Simulation summary

Compound & Space group & System & Functional & Remark & Result \\
\hline
Ba2Mg3Si4 & #12 & (010) facet, Ba2Mg3Si4-terminated, with Ba2Mg3Si4 beneath & DFT (r2SCAN) & - & outward displacement of the outermost Ba atoms relative to the slab centre 0.04 Å; outward displacement of the outermost Si atoms relative to the slab centre -0.11 Å \\
F6MgSn2 & #14 & (011) facet, Sn-terminated, with F beneath, from the bulk band edges & hybrid DFT (HSE06) & - & ionization energy 7.52 eV \\
AuNdSn & #186 & (10-12) facet, Au-terminated, with Sn and 2 Nd beneath & DFT (r2SCAN) & - & work function Φ 3.57 eV \\
Ge3Hf5 & #193 & (10-11) facet, terminated by 2 Hf, with Ge beneath & DFT (r2SCAN) & - & work function Φ 3.52 eV \\
BaO7Si2Zn2 & #63 & K_Ba, at the allowed chemical potentials that minimize its formation energy & r2SCAN with HSE06 band edges & further charges may be stable & formation energy in the 0 charge state with the Fermi level at the valence band maximum 1.64 eV; formation energy in the -1 charge state with the Fermi level at the valence band maximum 2.84 eV \\
Y3GaS6 & Cmc21 & Mg on Y's site, site 8b at 0.18 0.4 0.09 & r2SCAN with HSE06 band edges & - & (+/−) defect level above the top of the valence band 1.04 eV; (+/−) defect level below the bottom of the conduction band 2.06 eV \\
Br7Sc3Se & #156 & - & r2SCAN+rVV10 & - & calculated E_g (direct) 2.67 eV \\
ordered Ba0.75Sr0.25O & #65 & (130) facet, terminated by a half-occupied layer of Ba, with O beneath & DFT (r2SCAN) & - & tensile surface stress τ averaged over in-plane directions 0.6 N/m \\
Ba2Cu5S6Y & #12 & (10-1) facet, Cu-terminated, with 2 S beneath, from the bulk band edges & hybrid DFT (HSE06) & - & CBM depth below vacuum 3.64 eV \\
CaCuO2 & P4/mmm & (100) surface, ending in CuO over CaO, from the bulk band edges & DFT (r2SCAN) & - & ionization energy 5.70 eV \\
SmNiO3 & Pnma & (100) surface, ending in 2 O over Sm & DFT (r2SCAN) & - & outward displacement of the outermost O atoms relative to the slab centre -0.18 Å \\
Pb2Ti3O8 & C2/m & Pb migration by the vacancy mechanism, charge: 2, path: the easiest & HSE06 on a learned potential's paths & - & migration barrier E_m 1.01 eV \\